r2SCAN ΔSCF on r2SCAN+rVV10 geometries run on pristine surface of amorphous InGaZnO4, surface In atom (bonded to 4 O, and to N of the adsorbate; 1.1 Å below the adsorbate-free surface's top heavy atom) beside intact adsorbed Hf(NMe2)4, coverage 0.86 per nm² (remark: its lab check passed, but had no case like this; one small patch, and a learned potential made the glass; partly dissociated, with a bond stretched by over 18%) finished: core-level In 3d5/2 binding-energy shift (relative to the substrate's own line) = -0.19 eV, initial-state part of the In 3d5/2 shift (relative to the substrate's own line) = -0.13 eV, final-state (screening) part of the In 3d5/2 shift (relative to the substrate's own line) = -0.06 eV
r2SCAN+rVV10 run on amorphous SiO2 surface with an OH density of 4.1 nm⁻², reaction O-H* + Si(OMe)4 → O-Si(OMe)3* + MeOH (first ligand exchange), 1.45 nm² cell (remark: one patch of a glass that a learned potential made) finished: zero-point correction to the activation barrier (from the adsorbed state) = -0.16 eV, zero-point correction to the transition-state energy (relative to the separated reactants) = -0.15 eV, zero-point correction to the adsorption energy before reaction = 0.01 eV, zero-point correction to the reaction energy (from the separated reactants to the separated products) = -0.05 eV